Computed values

With r²SCAN, we obtain for TlAsF4 (C2, monoclinic) an atomic volume of 18.7 A^3/atom.

Calculations on the titanium tantalum germanide Ti2TaGe6 (C222, orthorhombic) with r²SCAN yield a DOS at EF with SOC of 0.31 per eV per atom.

Calculations on PdAuGa3 intermetallic (Immm, orthorhombic) with r²SCAN yield a resistivity × MFP, worst axis of 18.0 ×10⁻¹⁶ Ω m².

With r²SCAN, we obtain for TaAgZn2 (P4/mmm) (remark: metallic, and in good metals electrons carry most of the heat) a Pugh's ductility index (B/G) of 2.40, a longitudinal wave speed cL of 4.37 km/s, a transverse acoustic velocity of 2.26 km/s, a vm of 2.53 km/s, a ΘD of 301 K and a lower limit of lattice thermal conductivity of 0.79 W/(m K).

With r²SCAN, we obtain for Ba2In6Sn intermetallic (P-3m1, trigonal) an average partial charge on barium by Bader partitioning of 1.18 e, an average partial charge on indium by Bader partitioning of -0.32 e and an average partial charge on tin by Bader partitioning of -0.44 e.

With r2SCAN+rVV10, we obtain for IrPdBi6 (R-3) an electric field gradient Vzz at Pd of 1.87 ×10²¹ V/m², a ηQ(Pd) of 0.00, a magnitude of the Pd quadrupole coupling constant of 29.8 MHz, a highest Pd NQR frequency of 8.95 MHz, an electric field gradient Vzz at Bi of -36.6 ×10²¹ V/m² and a ηQ(Bi) of 0.59.

Calculations on ScIrSn intermetallic (P-62m, hexagonal) with r²SCAN yield an ε2 at 0.5 eV excluding the intraband (Drude) term of 37, an ε2 at 0.75 eV excluding the intraband (Drude) term of 14, an ε2 at 1 eV excluding the intraband (Drude) term of 5.5, an ε2 at 1.25 eV excluding the intraband (Drude) term of 6.1, an ε2 at 1.5 eV excluding the intraband (Drude) term of 9.5 and an ε2 at 2 eV excluding the intraband (Drude) term of 16.

With r2SCAN+rVV10, we obtain for MgSn2Se4 (C2/m) a calculated Eg of 0.48 eV.

Calculations on the lanthanum iron antimonide La2Fe4Sb5 (Cm, monoclinic) with r²SCAN yield a La 5d orbital occupancy per atom of 2.2, a lanthanum 5d band centre (filled states only, Fermi level at zero) of -2.66 eV, a La 4f orbital occupancy per atom of 0.2, a lanthanum 4f band centre (filled states only, Fermi level at zero) of -1.69 eV, a Fe 3d orbital occupancy per atom of 6.8 and an iron 3d band centre (filled states only, Fermi level at zero) of -2.84 eV.

Calculations on Dy2Pt7In16 intermetallic (Cmmm, orthorhombic) with r²SCAN yield an average interband ε₂ between 800 and 2500 nm of 36.

Calculations on Sr3Ni (Pnma) with r²SCAN yield a N_4d(EF) of Sr in states/(eV·Sr atom) of 0.53 and a N_3d(EF) of Ni in states/(eV·Ni atom) of 0.27.

With r²SCAN, we obtain for the 99Ru Mössbauer effect in yttrium ruthenium silicide YRu3Si7 (R-3c, rhombohedral) a Ru isomer shift relative to Ru metal of -0.16 mm/s, an eQV_zz(Ru) of -0.20 mm/s, an electric field gradient Vzz at Ru of -2.54 ×10²¹ V/m² and a ηQ(Ru) of 0.71.

Calculations on the thallium manganese chromium bromide Tl2MnCrBr6 (I4/m, tetragonal) with r2SCAN+U+rVV10 yield an ab-plane hole mass of 9.7 mₑ and a hole effective mass along the c axis of 0.84 mₑ.

With HSE, we obtain for the tantalum niobium iron antimonide TaNbFe2Sb2 (Pm, monoclinic) a calculated lowest direct bandgap of 1.56 eV, a calculated energy gap including spin-orbit interaction of 1.35 eV and a calculated SOC-corrected minimum direct gap of 1.53 eV.

With r2SCAN+rVV10, we obtain for Sc2GeSe4 (Fd-3m, cubic) a shear modulus μ of 8.4 GPa, a Young's modulus E of 24.1 GPa, a Poisson ratio of 0.43, a density of 4.46 g/cm3, a bulk modulus (K) of 56.7 GPa and an AU of 0.00.

Calculations on the thallium cerium selenide TlCeSe2 (R-3m, rhombohedral) with r2SCAN+rVV10 yield an electric field gradient Vzz at Tl of -4.62 ×10²¹ V/m², a ηQ(Tl) of 0.00, an electric field gradient Vzz at Se of 2.64 ×10²¹ V/m² and a ηQ(Se) of 0.01.

Calculations on C7H16N6O3 (P-1) with r2SCAN+rVV10 yield a VB1–VB2 splitting of 0.03 eV.

Calculations on the thallium cerium manganese selenide Tl3CeMn2Se6 (C2/m, monoclinic) with r2SCAN+rVV10 yield a total magnetic moment per atom of 0.75 μ_B/atom.

Calculations on C14H4Cl2N2O6 (P21/c, monoclinic) with r2SCAN+rVV10 shifted to the HSE06 gap yield a static index of refraction (electronic only) of 1.93, an electronic contribution to the dielectric constant of 3.73, a real refractive index (589 nm) of 2.03, a long-wavelength birefringence of 0.395, a birefringence Δn at 589 nm of 0.468 and a Vd of 11.

With r²SCAN, we obtain for Ni5Cu2Ga intermetallic (I4/mmm, tetragonal) a resistivity × MFP, worst axis of 12.7 ×10⁻¹⁶ Ω m² and a spin polarisation of the current of 56 %.

Calculations on CoFe2V3(PO4)6 (P1, triclinic) with r2SCAN+U shifted to the HSE06 gap yield a refractive index n at 48° from [010] (λ = 589 nm) of 2.07, an index of refraction at 589 nm for light polarized 54° from the c-axis of 2.15 and a RI at 589 nm (vibration direction 29° from a) of 2.26.

Calculations on Na2IrTeO6 (R3, rhombohedral) with HSE yield a calculated lowest direct bandgap of 1.84 eV.

Calculations on La5Ni4 intermetallic (C2/m, monoclinic) with r²SCAN yield a plasma frequency ωp of 2.70 eV, a vF,rms of 2.68 ×10⁵ m/s, a ρ0 × λ of 19.5 ×10⁻¹⁶ Ω m², a lowest plasma frequency ωp of 2.33 eV, a largest principal plasma frequency of 3.11 eV and a figure of merit ρλ along the optimal transport axis of 14.6 ×10⁻¹⁶ Ω m².

Calculations on the calcium lanthanum indium nitride CaLa2InN (P4/mmm, tetragonal) with r2SCAN+rVV10 yield a C11 of 135 GPa, a C12 of 38.6 GPa, a C13 of 37.6 GPa, a C33 of 110 GPa, a C44 of 50.1 GPa and a C66 of 43.4 GPa.